An O atom (of a hydroxyl; neighbours Ga at 1.87 Å (which has 4 O), In at 2.27 Å (5 O); H at 0.993 Å; 0.99 Å from the defect) at an O vacancy holding two H (charge +2; as one H on metal and a hydroxyl; the missing O was bonded to 3 In and 1 Ga; nearest metals In at 2.1 Å, In at 2.2 Å, Ga at 2.3 Å, In at 2.4 Å and Ga at 3.4 Å) in amorphous InGaZnO4 was studied in HSE06 on r2SCAN geometries (remark: such values missed their lab check; a learned potential made the glass), where its ¹⁷O quadrupole coupling C_Q (eQV_zz/h) equals 5.75 MHz and its EFG tensor asymmetry equals 0.76.